Relaxed structures from a DFT study of a free-standing 0.59 nm diameter [0001] nanowire of Ni2Al3 (P-3m1); 10 atoms per repeat

They can include metastable forms, forms that only their symmetry keeps from distorting, and reference structures, such as a clean host or a free molecule. Many lattices were held, and may come from another functional.

A wire (6 Al and 4 Ni atoms), relaxed in PBEsol:
10
Lattice="4.8657 0 0 0 15.9 0 0 -7.95 13.7698" pbc="T F F"
Al 0.263 4.156 4.719
Al 3.058 5.94 5.61
Ni 0.649 6.062 5.806
Ni 0.739 2.291 5.912
Al 3.139 2.408 5.98
Al 1.599 4.355 7.104
Ni 4.049 4.413 7.138
Al 0.263 2.189 8.124
Al 3.058 3.853 9.224
Ni 0.648 4.084 9.231

A wire (6 Al and 4 Ni atoms), relaxed in r2SCAN:
10
Lattice="4.8657 0 0 0 15.9 0 0 -7.95 13.7698" pbc="T F F"
Al 0.259 4.152 4.735
Al 3.061 5.935 5.622
Ni 0.654 6.067 5.801
Ni 0.738 2.278 5.906
Al 3.137 2.413 5.983
Al 1.596 4.353 7.103
Ni 4.048 4.405 7.133
Al 0.259 2.202 8.114
Al 3.061 3.861 9.214
Ni 0.654 4.083 9.238
